Computed values

With DFT-PBEsol, we obtain for cubic ordered Ga0.25Al0.75N (P-43m) (+1.5% biaxial strain in the (001) plane) a volume per atom of 10.8 Å^3/atom.